α-alumina, N_O–Zr_Al, in its lowest form at each charge by HSE06 (remark: the supercell may bias an open shell's anisotropy; not checked against measurements) → change in defect formation energy at -1.5% volumetric strain under hydrostatic deformation, charge state -1, Fermi level at the VBM 367 meV, change in defect formation energy at +1.5% volumetric strain under hydrostatic deformation, charge state -1, Fermi level at the VBM -358 meV, strain-induced shift in formation energy under -2% in-plane biaxial strain on (001), q = -1, E_F = E_VBM 825 meV, strain-induced shift in formation energy under +2% in-plane biaxial strain on (001), q = -1, E_F = E_VBM -1013 meV, formation enthalpy change of the defect in charge state -1 with uniaxial loading along [100] to -1% strain, preferred orientation, Fermi energy at the valence-band edge 116 meV, formation enthalpy change of the defect in charge state -1 with uniaxial loading along [100] to +1% strain, preferred orientation, Fermi energy at the valence-band edge -198 meV
HfO2 [Pca21], N on O's site next to Y on Hf's site, in its lowest form at each charge by HSE06 (remark: not checked against measurements) → ΔE_f (q = 0) at a hydrostatic volume change ΔV/V_0 = -1.5% 219 meV, ΔE_f (q = 0) at a hydrostatic volume change ΔV/V_0 = +1.5% -214 meV, formation energy at -2% (001) biaxial strain relative to the unstrained crystal, q = 0 305 meV, formation energy at +2% (001) biaxial strain relative to the unstrained crystal, q = 0 -300 meV, formation energy relative to the unstrained crystal at -1% strain under [100] uniaxial stress, defect charge 0 -32 meV, formation energy relative to the unstrained crystal at +1% strain under [100] uniaxial stress, defect charge 0 27 meV